Simulation summary

Formula & Symmetry & System & Theory & Remark & Result \\
\hline
purple plague (AuAl2) & Fm-3m & - & DFT (r2SCAN) & - & average DOS within approximately ±0.2 eV of the Fermi level 0.293 states/eV per atom; mean carrier speed at the Fermi energy 11.23 10⁵ m/s; polarization-averaged intraband plasma energy 7.712 eV; orientation-averaged ρλ product 10.22 10⁻¹⁶ Ω m² \\
Ni2C & #140 & in the Ni2B lattice & r²SCAN+rVV10 & - & average DOS within approximately ±0.2 eV of the Fermi level 0.489 states/eV per atom; polarization-averaged intraband plasma energy 3.554 eV; ħω_p,ab 3.856 eV; intraband plasma frequency ω_p (E ∥ c) 2.855 eV; orientation-averaged ρλ product 13.56 10⁻¹⁶ Ω m²; bulk resistivity × MFP, basal plane 11.38 10⁻¹⁶ Ω m² \\
SrSi & Cmcm & - & DFT (PBE) & - & average DOS within approximately ±0.2 eV of the Fermi level 0.373 states/eV per atom; mean carrier speed at the Fermi energy 3.601 10⁵ m/s; polarization-averaged intraband plasma energy 2.619 eV; orientation-averaged ρλ product 33.76 10⁻¹⁶ Ω m² \\
L12 Ag3Mg & - & - & DFT (r2SCAN) & doubtful & average DOS within approximately ±0.2 eV of the Fermi level 0.269 states/eV per atom \\
L12 TaCo3 & Pm-3m & - & DFT (PBE) & - & average DOS within approximately ±0.2 eV of the Fermi level 0.992 states/eV per atom; mean carrier speed at the Fermi energy 2.448 10⁵ m/s \\
AuCuIn & #216 & - & DFT (PBE) & - & average DOS within approximately ±0.2 eV of the Fermi level 0.402 states/eV per atom; mean carrier speed at the Fermi energy 10.79 10⁵ m/s \\
CsCl-type CoGa & - & - & AM05 & - & average DOS within approximately ±0.2 eV of the Fermi level 0.593 states/eV per atom; mean carrier speed at the Fermi energy 2.800 10⁵ m/s; polarization-averaged intraband plasma energy 4.288 eV; orientation-averaged ρλ product 13.51 10⁻¹⁶ Ω m² \\
fluorite-type LaH2 & #225 & - & DFT (PBE) & - & average DOS within approximately ±0.2 eV of the Fermi level 0.295 states/eV per atom; mean carrier speed at the Fermi energy 5.448 10⁵ m/s; shear modulus (VRH average) 33.88 GPa; E_Hill 87.20 GPa; C11 94.60 GPa; C12 54.96 GPa \\
YGa2 & #191 & (0001) biaxial strain, ε = +3.6% & AM05 & - & average DOS within approximately ±0.2 eV of the Fermi level 0.414 states/eV per atom; mean carrier speed at the Fermi energy 6.563 10⁵ m/s; mean in-plane stress σ_∥ (positive = tensile) 2.043 GPa \\
TaVC2 & #156 & in the TaSiC2 lattice & DFT (r2SCAN) & - & average DOS within approximately ±0.2 eV of the Fermi level 0.722 states/eV per atom; mean carrier speed at the Fermi energy 3.471 10⁵ m/s; polarization-averaged intraband plasma energy 4.932 eV; ħω_p,ab 3.824 eV; intraband plasma frequency ω_p (E ∥ c) 6.613 eV; orientation-averaged ρλ product 8.654 10⁻¹⁶ Ω m² \\
AgCuAl2 & #123 & - & DFT (PBEsol) & - & average DOS within approximately ±0.2 eV of the Fermi level 0.372 states/eV per atom; mean carrier speed at the Fermi energy 8.801 10⁵ m/s; polarization-averaged intraband plasma energy 8.362 eV; ħω_p,ab 8.210 eV; intraband plasma frequency ω_p (E ∥ c) 8.658 eV; orientation-averaged ρλ product 7.457 10⁻¹⁶ Ω m² \\
rock-salt CdTe & Fm-3m & - & DFT (PBEsol) & - & average DOS within approximately ±0.2 eV of the Fermi level 0.434 states/eV per atom; mean carrier speed at the Fermi energy 5.798 10⁵ m/s \\